Computed values

1. ZnO, pair made of N on the O site and N on the O site, charge +1, spin 1/2, about C1 symmetry, nucleus: Zn with 3 O at 1.91 to 1.93 Å and 1 N at 2.10 Å, 2.1 Å from the atom with the most spin: r2SCAN on HSE06 geometries (remark: this charge is never the stable one) quadrupole coupling eQVzz/h of ⁶⁷Zn 39.9 MHz, net spin on the atom (in its Voronoi cell) 0.024 electrons
2. ZnGaInO4 [P2/m], missing Zn atom, Ga and Zn ordered in rows, charge -1, spin 1/2, about Cs symmetry, nucleus: Zn with 4 O at 1.96 to 2.02 Å, 4.39 Å from the atom with the most spin: r2SCAN on HSE06 geometries (remark: this charge is never the stable one) quadrupole coupling eQVzz/h of ⁶⁷Zn 6.25 MHz, net spin on the atom (in its Voronoi cell) 0.005 electrons